At the hybrid DFT (HSE06) level, Li_i in orthorhombic Zr3N4 (Pnma, no. 62) shows a transition level above valence band (+1/0) of 1.98 eV and a transition level below conduction band (+1/0) of 0.00 eV.